Q: What does r2SCAN give for interfacial Mg in the Ru(0001)/bcc-Ta(110) coincidence-lattice supercell (one impurity atom per 0.76 nm², near-coincidence match of 6:5 surface cells, in-plane rotation 19.5°, misfit accommodated by straining the tantalum 0.2% and -1.8%) (remark: not checked against measurements; an idealized interface, with no sites tried inside the Ta; the conductor would break within itself first)?
A: The surface segregation energy of the solute at the Ta fracture surface relative to a substitutional site in bulk Ru (negative = favorable) is -1.20 eV.